r2SCAN+rVV10 run on Zn+Mo co-substituted GaN in the zinc blende structure (cation site fractions: Zn 37.5%, Mo 12.5%), σ = 0, single SQS configuration, Ga24Zn18Mo6N48 finished: average effective coordination number of Ga = 3.8, mean bond length around Ga = 1.938 Å, average effective coordination number of Zn = 3.7, mean bond length around Zn = 2.007 Å, average effective coordination number of Mo = 3.9, mean bond length around Mo = 1.866 Å
r2SCAN+rVV10 run on planar-constrained hexagonal h-GaN with 16.7% of the cations replaced by Zn and 16.7% by Si, Ga32Zn8Si8N48 SQS supercell, one configuration, coherent with wurtzite (0001) at 0% biaxial strain finished: average effective coordination number of Ga = 3.2, mean bond length around Ga = 1.857 Å, average effective coordination number of Zn = 3.1, mean bond length around Zn = 1.917 Å, average effective coordination number of Si = 3.5, mean bond length around Si = 1.734 Å
r2SCAN+rVV10 run on Sr+Sn co-substituted GaN in the zinc blende structure (cation site fractions: Sr 16.7%, Sn 16.7%), σ = 0, single SQS configuration, Ga32Sr8Sn8N48 finished: average effective coordination number of Ga = 3.9, mean bond length around Ga = 1.964 Å, average effective coordination number of Sn = 4.0, mean bond length around Sn = 2.083 Å, average effective coordination number of Sr = 4.0, mean bond length around Sr = 2.413 Å